DFT results

formula	space group	theory	formation energy [eV per atom]
CuCoF4	Immm	GGA-PBEsol	-1.59
Sn4CuAuCo2	P-3m1, #164	HSE06 hybrid DFT	0.09